Relaxed structures from a DFT study of interstitial Ta in GaAs (F-43m)

They can include metastable forms, forms that only their symmetry keeps from distorting, and reference structures, such as a clean host or a free molecule. Many lattices were held, and may come from another functional. Learned potentials proposed many of the starting structures, and made any amorphous part.

A supercell with the defect (108 As, 108 Ga and 1 Ta atoms, charge +1), relaxed in HSE06:
217
Lattice="0 0 -17.0037 17.0042 0 0 0 -17.0043 0" pbc="T T T"
Ga 14.173 -14.175 -16.999
Ga 11.333 -11.343 -16.998
Ga 8.496 -8.506 -16.999
Ga 5.662 -5.666 -16.998
As 1.417 -15.578 -15.597
As 7.087 -15.587 -15.587
As 12.752 -15.589 -15.585
As 4.251 -12.751 -15.587
As 9.917 -12.757 -15.583
As 15.584 -12.742 -15.588
As 1.415 -9.92 -15.588
As 7.082 -9.921 -15.583
As 12.753 -9.92 -15.59
As 4.249 -7.087 -15.584
As 9.917 -7.084 -15.591
As 15.586 -7.091 -15.608
As 7.096 -4.253 -15.589
As 12.747 -4.252 -15.607
As 1.43 -4.247 -15.606
As 4.26 -1.416 -15.597
As 9.918 -1.418 -15.588
As 15.592 -1.407 -15.604
Ga 2.857 -16.981 -14.193
Ga 14.188 -16.994 -14.18
Ga 0.004 -14.155 -14.18
Ga 5.674 -14.165 -14.173
Ga 11.337 -14.17 -14.167
Ga 2.835 -11.335 -14.17
Ga 8.501 -11.338 -14.168
Ga 14.167 -11.328 -14.164
Ga 5.669 -8.502 -14.167
Ga 11.328 -8.51 -14.181
Ga 16.979 -8.519 -14.186
Ga 2.846 -5.652 -14.181
Ga 8.51 -5.672 -14.164
Ga 14.142 -5.698 -14.212
Ga 11.32 -2.859 -14.185
Ga 0.043 -2.795 -14.209
Ga 5.685 -2.83 -14.182
Ga 8.504 0.001 -14.17
As 15.591 -4.242 -12.875
As 4.26 -15.577 -12.754
As 9.918 -15.586 -12.752
As 15.592 -15.57 -12.763
As 7.086 -12.752 -12.752
As 12.752 -12.751 -12.753
As 1.417 -12.745 -12.753
As 4.253 -9.921 -12.751
As 9.919 -9.919 -12.755
As 1.448 -7.131 -12.782
As 7.087 -7.086 -12.753
As 12.747 -7.089 -12.769
As 4.269 -4.246 -12.765
As 1.44 -1.393 -12.777
As 7.093 -1.417 -12.753
As 12.71 -1.388 -12.781
As 15.576 -9.903 -12.733
As 9.933 -4.262 -12.734
Ga 0.13 -5.622 -11.469
Ga 14.21 -2.712 -11.457
Ga 0.044 -16.965 -11.375
Ga 2.874 -2.791 -11.379
Ga 5.685 -16.992 -11.34
Ga 11.32 -16.988 -11.31
Ga 2.847 -14.154 -11.34
Ga 8.504 -14.166 -11.336
Ga 14.173 -14.161 -11.337
Ga -0.001 -11.329 -11.335
Ga 5.673 -11.335 -11.335
Ga 11.336 -11.334 -11.338
Ga 2.852 -8.52 -11.309
Ga 8.504 -8.503 -11.338
Ga 14.158 -8.465 -11.326
Ga 5.678 -5.665 -11.338
Ga 11.37 -5.68 -11.326
Ga 8.509 -2.835 -11.335
As 1.43 -15.568 -9.923
As 7.096 -15.585 -9.917
As 12.747 -15.566 -9.918
As 4.252 -12.741 -9.916
As 9.917 -12.747 -9.92
As 15.587 -12.746 -9.918
As 1.398 -9.904 -9.909
As 7.09 -9.921 -9.92
As 12.756 -9.917 -9.921
As 4.272 -7.09 -9.917
As 9.92 -7.082 -9.92
As 7.091 -4.251 -9.919
Ta 15.558 -4.283 -9.888
As 1.538 -4.24 -9.928
As 4.269 -1.405 -9.924
As 9.933 -1.435 -9.908
As 15.592 -1.295 -9.927
As 15.511 -7.01 -9.85
As 12.816 -4.324 -9.847
Ga 2.846 -16.993 -8.517
Ga 14.142 -16.962 -8.472
Ga 0.002 -14.16 -8.505
Ga 5.662 -14.176 -8.504
Ga 11.327 -14.158 -8.498
Ga 8.479 -11.359 -8.5
Ga 2.828 -11.328 -8.498
Ga 14.166 -11.335 -8.498
Ga 11.27 -8.569 -8.521
Ga 5.681 -8.511 -8.498
Ga 16.993 -8.464 -8.495
Ga 2.875 -5.697 -8.473
Ga 8.502 -5.672 -8.498
Ga 5.678 -2.832 -8.505
Ga 11.37 -2.844 -8.491
Ga 0.132 -2.7 -8.549
Ga 8.51 -0.005 -8.498
Ga 13.935 -5.893 -8.28
As 15.513 -4.32 -7.162
As 4.249 -15.59 -7.083
As 9.917 -15.583 -7.085
As 15.586 -15.566 -7.079
As 1.418 -12.751 -7.084
As 7.07 -12.767 -7.08
As 12.75 -12.75 -7.082
As 9.883 -9.956 -7.07
As 4.254 -9.92 -7.085
As 15.59 -9.916 -7.09
As 1.431 -7.088 -7.082
As 7.089 -7.088 -7.082
As 4.272 -4.252 -7.08
As 9.92 -4.25 -7.088
As 7.087 -1.416 -7.084
As 12.747 -1.401 -7.081
As 1.448 -1.387 -7.038
As 12.591 -7.249 -6.92
Ga 11.328 -16.993 -5.661
Ga 16.979 -16.988 -5.651
Ga 2.832 -14.17 -5.668
Ga 8.496 -14.176 -5.664
Ga 14.168 -14.158 -5.658
Ga 11.328 -11.351 -5.659
Ga 0.003 -11.334 -5.668
Ga 5.662 -11.342 -5.664
Ga 2.844 -8.509 -5.661
Ga 8.488 -8.511 -5.658
Ga 5.681 -5.672 -5.659
Ga 16.993 -5.675 -5.707
Ga 2.852 -2.86 -5.65
Ga 8.505 -2.832 -5.668
Ga 14.159 -2.844 -5.706
Ga 5.669 -0.003 -5.668
Ga 14.193 -8.568 -5.602
Ga 11.269 -5.649 -5.601
As 12.753 -15.584 -4.25
As 1.418 -9.919 -4.252
As 4.254 -7.085 -4.25
As 15.59 -7.08 -4.254
As 1.397 -4.261 -4.267
As 12.756 -4.249 -4.254
As 9.919 -1.415 -4.251
As 15.576 -1.437 -4.267
As 1.415 -15.586 -4.25
As 7.082 -15.591 -4.249
As 4.246 -12.757 -4.249
As 9.912 -12.763 -4.243
As 15.589 -12.747 -4.249
As 12.74 -9.954 -4.216
As 7.074 -9.927 -4.243
As 9.882 -7.1 -4.214
As 7.09 -4.25 -4.249
As 4.253 -1.418 -4.249
Ga 0 -14.166 -2.835
Ga 5.667 -14.172 -2.833
Ga 11.333 -14.176 -2.828
Ga 14.171 -11.359 -2.812
Ga 2.833 -11.337 -2.833
Ga 8.498 -11.341 -2.829
Ga 0.003 -8.502 -2.837
Ga 5.662 -8.506 -2.828
Ga 11.328 -8.511 -2.819
Ga 2.828 -5.672 -2.843
Ga 8.479 -5.669 -2.811
Ga 14.166 -5.672 -2.835
Ga -0.001 -2.835 -2.841
Ga 5.673 -2.835 -2.835
Ga 11.336 -2.832 -2.836
Ga 2.835 0 -2.835
Ga 8.501 -0.002 -2.832
Ga 14.167 -0.006 -2.843
As 4.251 -15.587 -1.419
As 9.917 -15.591 -1.414
As 15.584 -15.587 -1.428
As 1.416 -12.752 -1.418
As 7.082 -12.756 -1.414
As 12.748 -12.767 -1.404
As 4.246 -9.921 -1.414
As 9.912 -9.927 -1.407
As 15.589 -9.921 -1.423
As 1.418 -7.086 -1.419
As 7.07 -7.09 -1.403
As 12.75 -7.088 -1.421
As 4.252 -4.254 -1.429
As 15.587 -4.251 -1.424
As 9.917 -4.25 -1.423
As 1.416 -1.417 -1.426
As 7.087 -1.418 -1.418
As 12.752 -1.417 -1.419
Ga 0.004 -16.994 -0.016
Ga 5.674 -17.001 -0.005
Ga 2.838 -14.165 -0.005
Ga 8.502 -14.172 0.001
Ga 0 -11.335 -0.004
Ga 5.667 -11.337 0.001
Ga 2.832 -8.502 0
Ga 14.168 -8.512 -0.012
Ga 0.002 -5.665 -0.01
Ga 11.327 -5.672 -0.012
Ga 2.847 -2.83 -0.017
Ga 8.505 -2.834 -0.004
Ga 14.173 -2.833 -0.009
Ga 11.337 -0.003 0
